Computed values

gaseous ZrEtCl2⁻, singlet, rearranged, anion of: dichloro(ethyl)zirconium
functional: PBE0-D3(BJ)//ωB97X-D3(BJ)
remark: a ground state's spin is unsure
electronic energy of the triplet relative to the singlet: 0.00 eV

gaseous IrOCl2⁺, singlet, cation of: dichlorooxoiridium
functional: ωB97M-V//ωB97X-D3(BJ)
electronic energy of the triplet relative to the singlet: 0.23 eV

gaseous WF3⁺, singlet, cation of: tungsten trifluoride
functional: r2SCAN-D4//ωB97X-D3(BJ)
remark: a ground state's spin is unsure
electronic energy of the triplet relative to the singlet: 0.00 eV

gaseous TiF2(OH)⁻, singlet, anion of: difluoro(hydroxo)titanium
functional: PBE0-D3(BJ)//ωB97X-D3(BJ)
electronic energy of the triplet relative to the singlet: -0.01 eV

gaseous MoO2(NH2)⁻, singlet, anion of: amidodioxomolybdenum
functional: PBE0-D3(BJ)//ωB97X-D3(BJ)
electronic energy of the triplet relative to the singlet: 0.13 eV

gaseous Hf(MeCp)⁺, singlet, cation of: (methylcyclopentadienyl)hafnium
functional: PBE0-D3(BJ)//ωB97X-D3(BJ)
remark: a ground state's spin is unsure
electronic energy of the triplet relative to the singlet: -0.03 eV

gaseous MoCl(CO)4⁺, singlet, cation of: tetracarbonylchloromolybdenum
functional: PBE0-D3(BJ)//ωB97X-D3(BJ)
remark: a ground state's spin is unsure
electronic energy of the triplet relative to the singlet: 0.22 eV

gaseous Rh(N2)⁻, singlet, anion of: (dinitrogen)rhodium
functional: B2GP-PLYP-D3(BJ)//ωB97X-D3(BJ)
electronic energy of the triplet relative to the singlet: 0.64 eV

gaseous AlMe2(AsH3)⁻, singlet, anion of: (arsine)dimethylaluminium
functional: r2SCAN-D4//ωB97X-D3(BJ)
electronic energy of the triplet relative to the singlet: 0.21 eV

gaseous Ta(SH)4⁻, singlet, anion of: tetrakis(sulfanyl)tantalum
functional: ωB97M-V//ωB97X-D3(BJ)
remark: a ground state's spin is unsure; spin-contaminated
electronic energy of the triplet relative to the singlet: 0.04 eV

gaseous IrMeF3⁺, singlet, cation of: trifluoro(methyl)iridium
functional: r2SCAN-D4//ωB97X-D3(BJ)
electronic energy of the triplet relative to the singlet: 0.05 eV

gaseous Pd(acac)⁺, singlet, cation of: (acetylacetonato)palladium
functional: r2SCAN-D4//ωB97X-D3(BJ)
electronic energy of the triplet relative to the singlet: 0.62 eV

gaseous WMe5⁺, singlet, cation of: pentamethyltungsten
functional: ωB97M-V//ωB97X-D3(BJ)
electronic energy of the triplet relative to the singlet: 0.45 eV

gaseous Zn(MeCp)⁺, singlet, cation of: (methylcyclopentadienyl)zinc
functional: ωB97M-V//ωB97X-D3(BJ)
electronic energy of the triplet relative to the singlet: 0.47 eV

gaseous IrOF, name: fluorooxoiridium
functional: ωB97M-V//ωB97X-D3(BJ)
electronic energy of the triplet relative to the singlet: 0.55 eV

gaseous Cu(OAc)2⁺, singlet, cation of: bis(acetato)copper
functional: PBE0-D3(BJ)//ωB97X-D3(BJ)
electronic energy of the triplet relative to the singlet: 0.77 eV

gaseous NbOF2⁻, singlet, anion of: difluorooxoniobium
functional: r2SCAN-D4//ωB97X-D3(BJ)
electronic energy of the triplet relative to the singlet: 0.10 eV

gaseous IrOBr4⁺, singlet, rearranged, cation of: tetrabromooxoiridium
functional: B2GP-PLYP-D3(BJ)//ωB97X-D3(BJ)
electronic energy of the triplet relative to the singlet: 0.59 eV

gaseous Zr(MeCp)2(OMe)⁻, singlet, anion of: methoxobis(methylcyclopentadienyl)zirconium
functional: B2GP-PLYP-D3(BJ)//ωB97X-D3(BJ)
remark: more diffuse functions might bind the anion more
electronic energy of the triplet relative to the singlet: 0.43 eV

gaseous Ti(NH2)2(NMe2)⁻, singlet, anion of: diamido(dimethylamido)titanium
functional: PBE0-D3(BJ)//ωB97X-D3(BJ)
remark: a ground state's spin is unsure; the ion is at best metastable
electronic energy of the triplet relative to the singlet: -0.10 eV

gaseous Rh(CO)⁻, singlet, anion of: carbonylrhodium
functional: r2SCAN-D4//ωB97X-D3(BJ)
electronic energy of the triplet relative to the singlet: 0.70 eV

gaseous HfCl2, name: hafnium dichloride
functional: ωB97M-V//ωB97X-D3(BJ)
electronic energy of the triplet relative to the singlet: 0.58 eV

gaseous TaCl2(OH), name: dichloro(hydroxo)tantalum
functional: ωB97M-V//ωB97X-D3(BJ)
remark: a ground state's spin is unsure; spin-contaminated
electronic energy of the triplet relative to the singlet: 0.14 eV

gaseous TaCl3(OEt)⁻, singlet, anion of: trichloro(ethoxo)tantalum
functional: PBE0-D3(BJ)//ωB97X-D3(BJ)
electronic energy of the triplet relative to the singlet: 0.10 eV